Calculated properties

Task: estimate the HSE result for Al2TiO5 [Amm2].
Answer: calculated E<sub>g</sub> (direct) 5.08 eV